- hafnium oxide (No. 29), vacancy on the O sublattice, charge +1, spin 1/2, on the O site with 3 Hf at a mean 2.10 Å, about C1 symmetry, nucleus: Hf with 6 O at 2.03 to 2.18 Å, 3.9 Å from the atom with the most spin: HSE06 (remark: the electron may be partly the host's own) Voronoi spin population of the atom 0.183 electrons, site-projected net spin of s character (PAW sphere) 0.003 electrons, site-projected net spin of p character (PAW sphere) 0.005 electrons, d-projected spin magnetization within the atom's PAW sphere 0.070 electrons
- β-Si3N4 (P63/m), vacancy of N next to interstitial H, charge -1, spin 1/2, on the N site with 3 Si at a mean 1.74 Å, about C1 symmetry, nucleus: Si with 1 H at 1.71 Å and 3 N at 1.77 to 1.81 Å, 2.93 Å from the atom with the most spin: HSE06 (remark: this charge is never the stable one) Voronoi spin population of the atom 0.156 electrons, site-projected net spin of s character (PAW sphere) 0.047 electrons, site-projected net spin of p character (PAW sphere) 0.062 electrons, d-projected spin magnetization within the atom's PAW sphere 0.007 electrons
- diamond cubic Si (Fd-3m), Mn on Si's site, charge +1, spin 1, about Td symmetry, nucleus: Mn with 4 Si at 2.48 to 2.49 Å, part of the defect and with the most spin: PBEsol on HSE06 geometries (remark: may be spin-contaminated) Voronoi spin population of the atom 3.234 electrons
- w-aluminum nitride, As-on-N substitution, charge +3, spin 1/2, about C1 symmetry, nucleus: Al with 4 N at 1.86 to 1.91 Å, 4.97 Å from the atom with the most spin: PBEsol on HSE06 geometries Voronoi spin population of the atom 0.009 electrons
- cubic gallium arsenide, As-on-Ga antisite defect, charge +1, spin 1/2, about Td symmetry, nucleus: Ga with 4 As at 2.45 to 2.46 Å, 6.13 Å from the atom with the most spin, mean of 12 alike: PBEsol on HSE06 geometries Voronoi spin population of the atom 0.005 electrons
- monoclinic zirconia (No. 14), oxygen divacancy, charge +1, spin 1/2, on the O site with 4 Zr at a mean 2.21 Å and the O site with 3 Zr at a mean 2.09 Å, about C1 symmetry, nucleus: Zr with 7 O at 2.05 to 2.28 Å, 6.3 Å from the atom with the most spin: r2SCAN on HSE06 geometries Voronoi spin population of the atom 0.004 electrons
- cubic diamond (carbon), As–vacancy pair, charge 0, spin 1/2, about C2h symmetry, nucleus: C with 4 C at 1.54 to 1.56 Å, 2.47 Å from the atom with the most spin, mean of 4 alike: r2SCAN on HSE06 geometries Voronoi spin population of the atom 0.013 electrons
- 4H-silicon carbide (No. 186), carbon divacancy, 4H polytype, charge +1, spin 1/2, on the hexagonal site of C and the quasi-cubic site of C, about Cs symmetry, nucleus: C with 4 Si at 1.87 to 1.90 Å, 1.88 Å from the atom with the most spin, mean of 2 alike: r2SCAN on HSE06 geometries Voronoi spin population of the atom 0.017 electrons
- zinc-blende GaP (F-43m), vacancy of Ga next to a vacancy of P, charge -3, spin 1/2, about Cs symmetry, nucleus: P with 4 Ga at 2.35 to 2.41 Å, 2.41 Å from the atom with the most spin: HSE06 Voronoi spin population of the atom 0.059 electrons, site-projected net spin of s character (PAW sphere) 0.007 electrons, site-projected net spin of p character (PAW sphere) 0.021 electrons, d-projected spin magnetization within the atom's PAW sphere 0.003 electrons
- disilicon dinitride oxide (No. 36), vacancy on the N sublattice paired with a F-on-O substitution, charge -1, spin 1/2, about C1 symmetry, nucleus: F with 1 Si at 1.68 Å, part of the defect, 1.68 Å from the atom with the most spin: PBEsol on HSE06 geometries Voronoi spin population of the atom 0.019 electrons
- bixbyite indium oxide (No. 206), Cr-on-In substitution, charge +1, spin 1, on the In site with 6 O at a mean 2.19 Å, about C2 symmetry, nucleus: In with 6 O at 2.13 to 2.26 Å, 3.33 Å from the atom with the most spin, mean of 2 alike: DD-PBE0 on HSE06 geometries Voronoi spin population of the atom 0.005 electrons
- IGZO (No. 10), vacancy on the In sublattice paired with a Si-on-Ga substitution, Ga and Zn ordered in rows, charge -1, spin 1/2, on the In site with 6 O at a mean 2.19 Å, about C1 symmetry, nucleus: In with 6 O at 2.13 to 2.23 Å, 5.1 Å from the atom with the most spin: DD-PBE0 on HSE06 geometries Voronoi spin population of the atom 0.000 electrons
- hexagonal lanthanum oxide (No. 164), O interstitial, charge +1, spin 1/2, about Ci symmetry, nucleus: La with 7 O at 2.28 to 2.73 Å, 2.55 Å from the atom with the most spin, mean of 2 alike: DD-PBE0 on HSE06 geometries (remark: this charge is never the stable one) Voronoi spin population of the atom 0.009 electrons
- α-quartz silica (No. 154), Ag interstitial defect, charge +2, spin 1/2, about C2 symmetry, nucleus: Ag with 6 O at 2.06 to 2.50 Å, part of the defect and with the most spin: HSE06 Voronoi spin population of the atom 0.546 electrons, site-projected net spin of s character (PAW sphere) 0.008 electrons, site-projected net spin of p character (PAW sphere) -0.004 electrons, d-projected spin magnetization within the atom's PAW sphere 0.527 electrons
- α-alumina (No. 167), Fe-on-Al substitution, charge 0, spin 5/2, about C3 symmetry, nucleus: Fe with 6 O at 1.92 to 2.07 Å, part of the defect and with the most spin: HSE06 Voronoi spin population of the atom 4.276 electrons, site-projected net spin of s character (PAW sphere) 0.012 electrons, site-projected net spin of p character (PAW sphere) 0.025 electrons, d-projected spin magnetization within the atom's PAW sphere 4.203 electrons
- β-gallium oxide, H interstitial defect paired with a C-on-O substitution, charge 0, spin 1/2, on the O site with 3 Ga at a mean 1.91 Å, about Cs symmetry, nucleus: Ga with 4 O at 1.83 to 1.87 Å, 3.51 Å from the atom with the most spin, mean of 2 alike: DD-PBE0 on HSE06 geometries (remark: this charge is never the stable one) Voronoi spin population of the atom -0.001 electrons